First-principles data

According to DFT (PBEsol), a neutral Na vacancy (site 1 of 2) in sodium hexafluorogallate (Na3GaF6) [R-3, no. 148] (30-atom simulation cell) has a total magnetic moment per cell of 1 Bohr magnetons and a maximum local spin moment of 0.107 Bohr magnetons.
According to DFT (PBEsol), Mn2Au9Ag [P4/mmm, no. 123] (remark: not the ground state) has a length of lattice vector a of 4.069 angstrom and a length of lattice vector c of 12.04 angstrom.
At the SG4 level, a (1 1 0) slab of Y2PtAl [P4/mmm, no. 123] (7.5-Å-thick slab) (remark: doubtful: it includes the strain energy of another functional's geometry) shows a surface energy per unit area of 1.33 J/m^2.
At the DFT (PBEsol) level, Ba2Pd4Zn3Ga [P-4m2, no. 115] shows an electronic density of states near the Fermi level (within about 0.4 eV) of 0.437 states/eV per atom.
At the DFT (PBEsol) level, In at the Sn position (site 2 of 4) in Sn2Si2Ge3 [Cm, no. 8] (1 out of 12) shows a computed gap between the highest occupied and lowest unoccupied levels of 0.000 eV.
According to DFT-LDA, BaSrAu2Sn [C2] (remark: doubtful: it includes the strain energy of another functional's geometry) has an energy of mixing ΔE_mix (reference states: Ba2Au2Sn and Sr2Au2Sn, both in space group Immm) of 9.670 meV per atom.
At the OFR2 level, the (100) surface of SrCu2AsSb [P4/nmm] (8.8 Å film) shows a WF of 4.03 eV.
At the r2SCAN meta-GGA level, MnCoGa [I4mm, no. 107] shows a wavenumber of the lowest-lying optical phonon at the Brillouin zone centre (negative if imaginary) of 198.5 cm^-1.
At the DFT (PBEsol) level, a (1 0 0) slab of Pt2PdNi6 [P4_2/mnm, no. 136] (3.8-Å-thick slab) shows a WF of 4.84 eV.
According to DFT (PBEsol), Se substituting for Ge in rutile GeO2 [P42/mnm] (6.25% Se) has a computed max. energy gap near E_F of 1.589 eV and a computed gap between the highest occupied and lowest unoccupied levels of 1.589 eV. Experiment gives undoped GeO2 (rutile, P42/mnm) a band gap of 4.68 eV.
According to BEEF-vdW, a (11-20) slab of Nb4AlC2P [P-6m2, no. 187] (4.8-Å-thick slab) has an electronic density of states near the Fermi level (within about 0.2 eV) of 0.660 states/eV per atom.
According to DFT (PBEsol), MnFe2Al3 [P4/mmm] has a net spin moment of 0.53 Bohr magnetons per atom.
At the r2SCAN+D3(BJ) level, trigonal silver fulminate (AgNCO) [R-3, no. 148] (remark: doubtful: it includes the strain energy of another functional's geometry) shows a formation energy from the elements of 0.35 eV/atom.
According to HSE06 hybrid DFT, a (1 0 0) slab of TlIn4I5 [Immm, no. 71] (9.6-Å-thick slab) has a CBM depth below vacuum of 2.65 eV.
At the r2SCAN meta-GGA level, Nb2Mn2FeAl [Cmcm, no. 63] shows an electronic density of states near the Fermi level (within about 0.4 eV) of 0.838 states/eV per atom, a spin polarisation in the vicinity of the Fermi level of 4.59 %, a Hill shear modulus of 90.04 GPa, a Hill-averaged Young's modulus of 222.2 GPa, a maximum local spin moment of 2.134 Bohr magnetons and an energy of mixing ΔE_mix (reference states: Nb2Mn3Al and Nb2Fe3Al, both in space group P63/mmc) of -15.76 meV per atom.
At the HSE06 hybrid DFT level, a (1 1 0) slab of Mg4ZnGa [P4/mmm, no. 123] (11.5-Å-thick slab) (remark: doubtful: it includes the strain energy of another functional's geometry) shows a surface energy per unit area of 0.71 J/m^2.
At the r2SCAN meta-GGA level, Ba3SrPt4Te4 [C2/m, no. 12] shows a mean nearest-neighbour (NN) distance of barium for a coordination number of 12 of 3.541 angstrom and a mean nearest-neighbour (NN) distance of strontium for a coordination number of 12 of 3.485 angstrom.
According to r2SCAN meta-GGA, a neutral Cd vacancy in Rb2CdZn2S4 [C2/m, no. 12] (36-atom cell, chemical potentials of the pure elements) has a defect formation energy of 3.69 eV.
According to DFT (PBEsol), O substituting for N (next to 3 Hf and 3 Ti) in HfZrTi2N4 [R-3m] (25% O) has an electronic density of states near the Fermi level (within about 0.4 eV) of 0.407 states/eV per atom.
At the r2SCAN meta-GGA level, Fe at the Zn position in wurtzite zinc telluride (1 out of 18) (remark: doubtful: the run may have ended in a false, metastable or unconverged electronic or spin state) shows a substitution energy E_sub of 1.48 eV.
At the r2SCAN meta-GGA level, a neutral Se vacancy in CuMnSeTe [Cm, no. 8] (32-atom cell, chemical potentials of the pure elements) (remark: doubtful: it includes the strain energy of another functional's geometry) shows a defect formation energy of 2.58 eV.
At the HSE06 hybrid DFT level, Rh2Ga2Ge [P-3m1, no. 164] shows a computed E_g of 0.00 eV.
According to PBEsol+SOC, the (0001) surface of U2N3 [P-3m1] (11.3 Å film) has an electronic density of states near the Fermi level (within about 0.2 eV) of 1.378 states/eV per atom, a maximum local spin moment of 1.304 Bohr magnetons and a highest atom-resolved orbital moment m_L in absolute value of 1.361 Bohr magnetons.
At the SG4 level, a (10-10) slab of CdZn2S3 [P31m, no. 157] (17.5-Å-thick slab) shows an ionization potential of 5.76 eV.